{"formula": "NaMgSb", "sg": "No. 129", "case": "temperature: 900, bands: hse06, doping: 19", "xc": "Boltzmann transport with scattering in proportion to the density of states (r2SCAN's bands fitted to HSE06's, with spin-orbit coupling)", "S (ne = 10¹⁹ cm⁻³, T = 900 K, τ⁻¹ ∝ DOS) [μV K⁻¹]": -397, "Seebeck coefficient α at nh = 10¹⁹ cm⁻³ and T = 900 K with relaxation time τ ∝ 1/DOS [μV K⁻¹]": 351}
{"formula": "Pt2SnSiSe2", "sg": "No. 146", "case": "temperature: 900, bands: hse06, doping: 19", "xc": "Boltzmann transport with scattering in proportion to the density of states (r2SCAN's bands fitted to HSE06's, with spin-orbit coupling)", "S (ne = 10¹⁹ cm⁻³, T = 900 K, τ⁻¹ ∝ DOS) [μV K⁻¹]": -508, "Seebeck coefficient α at nh = 10¹⁹ cm⁻³ and T = 900 K with relaxation time τ ∝ 1/DOS [μV K⁻¹]": 405}